DFT results

At the r²SCAN+rVV10 level, a substrate-free HfO2 film 6 cation layers thick, cut parallel to the (001) plane of the monoclinic P21/c crystal ((2×1) surface supercell, unpassivated, 1 Nb_Hf + 1 N_O per 53 Å², dopants in the top cation layer) (remark: this method missed its lab check) shows an E_seg (vs. film center, < 0 favorable) of -0.752 eV per Nb.
At the r²SCAN on r²SCAN+rVV10 geometries level, a slab model of the orthorhombic Pca21 ZrO2 (001) surface (free-standing, 6 cation layers) (Ps ∥ c, 1×2, 2 OH⁻ added on the face the polarization points toward and 2 H⁺ on the opposite face, 1 Nb for Zr with 1 N for O per 53 Å² cell, dopants in the first cation layer at the face the polarization points away from) (remark: the same calculation in r2SCAN+rVV10 missed its lab check) shows an E_seg (vs. film center, < 0 favorable) of -1.264 eV per Nb.